Crystal  System  Functional  Remark  O transfer energy from the film into the electrode [eV]
a shorted capacitor of polar (Pca21) ZrO2 (001) between W(110) electrodes  8 cation planes thick, bcc W strained to fit the film, abrupt single-domain model, polarization counted from cubic fluorite, polarized from bottom to top, with one O moved from the film's outermost layer into the electrode at the top interface, one per 80 Å², neutral cell  LDA on r2SCAN+rVV10 geometries  the same calculation in r2SCAN+rVV10 missed its lab check  2.69
a shorted capacitor of polar (Pca21) Hf0.5Zr0.5O2 (001) between Ti-ended TiB2(0001) electrodes  8 cation planes thick, ordered alloy, AlB2-type TiB2 strained to fit the film, abrupt single-domain model, polarization counted from cubic fluorite, polarized from bottom to top, with one O moved from the film's outermost layer into the electrode at the bottom interface, one per 79 Å², neutral cell  r2SCAN+rVV10  this method missed its lab check; includes a change in the film far from the defect  7.54
short-circuited IrO$_2$(100)/ZrO$_2$(001)/IrO$_2$(100) capacitor with a polar Pca2_1 film and O-terminated electrodes  8 cation planes thick, rutile IrO2 strained to fit the film, single domain, polarization counted from cubic fluorite, polarized from bottom to top, with one O moved from the film's outermost layer into the electrode at the bottom interface, one per 80 Å², neutral cell  PBEsol on r2SCAN+rVV10 geometries  the same calculation in r2SCAN+rVV10 missed its lab check; an electrode reconstructed; the film didn't stay uniform, so its phase and any polarization are only the starting ones  5.54
a shorted capacitor of polar (Pca21) Hf0.5Zr0.5O2 (001) between O-ended RuO2(100) electrodes  8 cation planes thick, ordered alloy, rutile RuO2 strained to fit the film, abrupt single-domain model, polarization counted from cubic fluorite, polarized from bottom to top, with one O moved from the film's outermost layer into the electrode at the top interface, one per 79 Å², neutral cell  PBEsol with a finer k-mesh on r2SCAN+rVV10 geometries  the same calculation in r2SCAN+rVV10 missed its lab check; the film became distorted at an interface  4.62
short-circuited TiN(111)/ZrO$_2$(001)/TiN(111) capacitor with a polar Pca2_1 film and Ti-terminated electrodes  8 cation planes thick, rock-salt TiN strained to fit the film, abrupt single-domain model, polarization counted from cubic fluorite, polarized from bottom to top, with one O moved from the film's outermost layer into the electrode at the top interface, one per 80 Å², neutral cell  PBEsol on r2SCAN+rVV10 geometries  the same calculation in r2SCAN+rVV10 missed its lab check; an electrode reconstructed; the defect may be spread over several sites  -0.40
a shorted capacitor of polar (Pca21) ZrO2 (001) between Pt(110) electrodes  8 cation planes thick, fcc Pt strained to fit the film, abrupt single-domain model, polarization counted from cubic fluorite, polarized from bottom to top, with one O moved from the film's outermost layer into the electrode at the bottom interface, one per 80 Å², neutral cell  LDA on r2SCAN+rVV10 geometries  the same calculation in r2SCAN+rVV10 missed its lab check; the electrode is strained by up to 5.3%; an electrode reconstructed; the defect may be spread over several sites  3.21
(001)-oriented polar orthorhombic ZrO$_2$ film (space group Pca2_1) between two short-circuited IrAl(110) electrodes  8 cation planes thick, CsCl-type IrAl strained to fit the film, abrupt single-domain model, polarization counted from cubic fluorite, polarized from bottom to top, with one O moved from the film's outermost layer into the electrode at the top interface, one per 80 Å², neutral cell  r2SCAN+rVV10  this method missed its lab check  3.44